Calculations on a free-standing [10-10] nanowire (d = 0.82 nm) of Ta2N (ditantalum nitride) (P-3m1, no. 164) (wire stoichiometry Ta14N7, 21 atoms in the 1D unit cell) with r2SCAN meta-GGA (remark: magnetic here, unlike the bulk, perhaps spuriously) yield a mean relative bond-length change Δd/d_0 on relaxing the ideal bulk-truncated structure of -3.4 % and a maximum transverse internuclear separation d_max in the wire of 7.4 angstrom.